## RhPtAl2 in Fm-3m, #225
RPA@r2SCAN results
enthalpy of formation: -1.0 eV atom⁻¹

## ScAg5As in P4/mmm, +1% biaxial strain in the (001) plane
r2SCAN+SOC results
DOS near E_F (about ±0.2 eV): 0.483 states/eV per atom
E(ε) − E(0): 1.033 meV per atom
mean in-plane normal stress in the tension-positive convention: 0.722 GPa

## Ti2Mo2C3N in R-3m, #166
HSE06 results
min. optical phonon freq. at Γ (imag. as negative): 98.20 1/cm

## ErCuO3 in R-3c, #167
r2SCAN results
remark: not the ground state
V/N: 11 A^3/atom

## Cd3PrBi2 in P-3m1
MACE-MPA-0 (machine-learned potential) results
V/N: 28 A^3/atom

## Cu5Ni3 in Cmmm, #65
r2SCAN results
V/N: 11 A^3/atom

## RhCu2Al4 in Cmmm, #65, +2% (001) biaxial strain
PBEsol results
DOS near E_F (about ±0.2 eV): 0.244 states/eV per atom
mean in-plane normal stress in the tension-positive convention: 4.981 GPa

## Al4SnSb2Se in I-42m
MACE-MPA-0 (machine-learned potential) results
bulk elastic modulus: 52 GPa

## Ni3CuInBi in P-6m2
r2SCAN results
enthalpy of formation: 0.2 eV atom⁻¹

## Be3ZnS2Te2 in P3m1, #156
SevenNet-0 (machine-learned potential) results
V/N: 20 A^3/atom

## SiPdGe in Pnma
PBEsol results
enthalpy of formation: -0.2 eV atom⁻¹

## SrMg2Sb2O8 in P-3, on the lattice of SrMg2P2O8
MACE-MPA-0 (machine-learned potential) results
C11: -25.07 GPa
C12: 339.2 GPa
C13: 155.9 GPa
C33: 190.6 GPa
C44: -170.2 GPa

## Pd2HfGe2 in I4/mmm, #139
LDA results
DOS near E_F (about ±0.2 eV): 0.510 states/eV per atom

## fcc Pt, uniaxially strained by -3.6% along [001]
MN15-L results
DOS near E_F (about ±0.2 eV): 1.682 states/eV per atom
average electron speed at the Fermi level: 4.300 10⁵ m/s

## Na2NiS2 in Ibam, #72
PBEsol results
remark: not the ground state
min. optical phonon freq. at Γ (imag. as negative): 102.7 1/cm

## CsMg4N2As in P4/mmm, #123
PBEsol results
enthalpy of formation: -0.5 eV atom⁻¹

## Os2Sb2TeS in P-1, #2, uniaxially strained by -2.4% along [010]
PBEsol results
directionally averaged hole effective mass (harmonic mean): 0.655 m0
E(ε) − E(0): 7.872 meV per atom
uniaxial stress (tension positive): -5.184 GPa

## C20Br14N4 in P-1, at 3 GPa
WC results
remark: doubtful
directionally averaged hole effective mass (harmonic mean): 2.031 m0

## SrMgO4 in C2, #5
MACE-MPA-0 (machine-learned potential) results
remark: without LO-TO splitting
maximum zone-center phonon frequency (no LO-TO splitting): 830 1/cm

## VMnCo4Ga2 in R3m, #160, R3m site ordering, fraction of unlike pairs = 75%
PET-OMat-S (machine-learned potential) results
speed of sound (shear waves, polycrystal): 3.152 km/s
Debye characteristic temperature from elastic data: 458.9 K

## La2Pd2Ag in Cmmm, #65, (001)-plane biaxial strain: -3%, cell clamped out of plane
vdW-DF-cx results
DOS near E_F (about ±0.2 eV): 0.683 states/eV per atom

## FePt in R-3m, #166
r2SCAN results
calculated band gap E_g: 0.0 eV
measured: FePt (P4/mmm): band gap = 0 eV (metallic, no gap)

## Mg4PdHg2 in R-3m
HISS results
V/N: 21 A^3/atom

## Zr2Li3Ga in Fmmm, #69
MACE-MPA-0 (machine-learned potential) results
remark: without LO-TO splitting
maximum zone-center phonon frequency (no LO-TO splitting): 384 1/cm

## KTl2TaSe4 in I-42m, #121
PBEsol results
mass per unit volume: 6.509 g/cm³
average nearest-neighbor distance: 2.702 angstrom
lattice parameter a: 7.800 angstrom
c-axis lattice parameter: 7.923 angstrom
mean bond length between the K site and its 14 nearest neighbours: 3.699 angstrom

## Ru21B6Sn2 in Fm-3m, #225
MACE-MPA-0 (machine-learned potential) results
min. optical phonon freq. at Γ (imag. as negative): 65.71 1/cm

## C4H9N5 in C2/c, #15, -1.5% (001) biaxial strain
HSE06+D3 results
lattice parameter a: 15.78 angstrom
unit-cell edge length b: 6.009 angstrom
c-axis lattice parameter: 12.88 angstrom
mass per unit volume: 1.394 g/cm³
average nearest-neighbor distance: 1.150 angstrom
shortest H–X distance (X in the first shell): 1.066 angstrom

## EuMg5Ga2 in Immm
PBEsol results
V/N: 23 A^3/atom

## In4SeS in R-3m, at 1 GPa
PBEsol results
V/N: 25 A^3/atom

## Nb2Ag in Cmmm, #65
PBEsol results
calculated band gap E_g: 0.0 eV

## SrCu6F8 in R-3, #148, +2.25% (0001) biaxial strain
r2SCAN results
electron band mass: 1.05 m0

## Ru5Rh in C2/m, #12, +2.4% (001) biaxial strain
HSE06 results
calculated band gap E_g: 0.0 eV